Calculations on Li2MgSnSe4 [P2/m] with PET-OMat-S (machine-learned potential) yield a heat of formation of -0.90 eV atom⁻¹.
Calculations on trigonal MgPb3Sn2Se6 [P3m1] (strained +1.8% in shear between [11-20] and [1-100]) with PET-OMAD-S (machine-learned potential) yield a ΔE vs. the undeformed cell of 0.669 meV per atom and a shear component of the stress tensor of 0.444 GPa.
Calculations on BaPdO3 [R-3] with PET-OMat-S (machine-learned potential) yield a G_VRH of 23.76 GPa, a VRH Young's modulus of 65.44 GPa, an elastic constant C11 of 138.7 GPa, an elastic constant C12 of 104.7 GPa, an elastic constant C13 of 58.96 GPa and an elastic constant C33 of 104.1 GPa.
With evGW@r2SCAN, we obtain for clinobisvanite (VBiO4) a theoretical energy band gap of 4.24 eV.